First-principles data

According to HSE06 on r2SCAN geometries, an In atom (neighbours O at 2.11, 2.12, 2.14, 2.17 and 2.18 Å; nearest metal Zn at 3.02 Å; 3.35 Å from the defect) at interstitial H (charge 0; as H on metal; nearest metals Zn at 1.7 Å, Zn at 2.3 Å, Zn at 2.9 Å, Ga at 3.1 Å and In at 3.4 Å) in low-density amorphous structure of InGaZnO4 at 5.24 grams per cubic centimetre (remark: a learned potential made the glass; this method's Ga and In couplings were 30 to 70% too small in two measured radicals; the isotropic part lacks core polarization; this form is never the stable one in HSE06) has an isotropic ¹¹⁵In hyperfine coupling of -23.7 MHz, a principal ¹¹⁵In hyperfine value (smallest in size) of -23.1 MHz, a principal ¹¹⁵In hyperfine value (middle in size) of -23.5 MHz and a principal ¹¹⁵In hyperfine value (largest in size) of -24.5 MHz.
At the DFT-r2SCAN level, an In atom (neighbours O at 2.04, 2.08, 2.10, 2.18 and 2.19 Å; nearest metal Ga at 2.99 Å; 4.67 Å from the defect) at an O vacancy holding one H (charge 0; as H on metal; the missing O was bonded to 1 In and 2 Ga; nearest metals Ga at 1.8 Å, Ga at 2.0 Å, In at 2.1 Å, Ga at 3.6 Å and Ga at 3.6 Å) in amorphous In-Ga oxide (In:Ga = 1:5) (remark: not checked against measurements; a learned potential made the glass; it may ionize in a larger cell; this method's Ga and In couplings were 30 to 70% too small in two measured radicals; the isotropic part lacks core polarization; this form is never the stable one in HSE06) shows an isotropic ¹¹⁵In hyperfine coupling of 213 MHz, a principal ¹¹⁵In hyperfine value (smallest in size) of 212 MHz, a principal ¹¹⁵In hyperfine value (middle in size) of 213 MHz and a principal ¹¹⁵In hyperfine value (largest in size) of 214 MHz.
At the HSE06 on r2SCAN geometries level, an In atom (neighbours O at 2.06, 2.09, 2.11, 2.11 and 2.23 Å; nearest metal Ga at 2.96 Å; 4.76 Å from the defect) at an O vacancy (charge +1; the missing O was bonded to 1 In and 2 Ga; nearest metals Ga at 1.7 Å, In at 1.9 Å, Ga at 2.5 Å, Ga at 3.3 Å and In at 3.4 Å) in amorphous In-Ga oxide (In:Ga = 1:1) (remark: not checked against measurements; a learned potential made the glass; this method's Ga and In couplings were 30 to 70% too small in two measured radicals; the isotropic part lacks core polarization; this form is never the stable one in HSE06) shows an isotropic ¹¹⁵In hyperfine coupling of 33.5 MHz, a principal ¹¹⁵In hyperfine value (smallest in size) of 31.1 MHz, a principal ¹¹⁵In hyperfine value (middle in size) of 31.4 MHz and a principal ¹¹⁵In hyperfine value (largest in size) of 38.0 MHz.
According to DFT-r2SCAN, an In atom (neighbours O at 2.09, 2.14, 2.20, 2.21 and 2.41 Å; nearest metal Zn at 3.12 Å; 2.09 Å from the defect) at an O vacancy (charge +1; the missing O was bonded to 2 In and 2 Zn; nearest metals Zn at 1.8 Å, In at 2.1 Å, Zn at 2.2 Å, In at 2.9 Å and Zn at 3.0 Å) in a-InZnO (In:Zn = 1:3) (remark: not checked against measurements; a learned potential made the glass; it may ionize in a larger cell; this method's Ga and In couplings were 30 to 70% too small in two measured radicals; the isotropic part lacks core polarization; this form is never the stable one in HSE06) has an isotropic ¹¹⁵In hyperfine coupling of 1135 MHz, a principal ¹¹⁵In hyperfine value (smallest in size) of 1095 MHz, a principal ¹¹⁵In hyperfine value (middle in size) of 1098 MHz and a principal ¹¹⁵In hyperfine value (largest in size) of 1213 MHz.